Simulation summary

* Mg2SnSiN4 (space group I-4, #82), +0.75% biaxial strain in the (100) plane: PET-OMat-S (machine-learned potential) strain-induced change in total energy 0.874 meV/atom, mean biaxial stress (tension positive) 1.526 GPa
* orthorhombic LaInO3 (space group Pnma), +1% biaxial strain in the (001) plane: DFT-PBE strain-induced change in total energy 1.657 meV/atom, mean biaxial stress (tension positive) 1.993 GPa